DFT results

formula  space group  system  method  remark  density of states within about 0.2 eV of the Fermi level [states/eV per atom]
HgIn2  I4/mmm  (100) surface, 6.8 Å film  PBEsol  -  0.515
rhombohedral GeSb2Te4  No. 166  -  PBEsol  doubtful  0.328
hcp Ag  P63/mmc  (0001) surface, 12.1 Å film  SCC-DFTB (tight binding)  -  0.364
rhombohedral beryllium tin arsenide BeSnAs2  No. 160  -  LDA  doubtful  0.027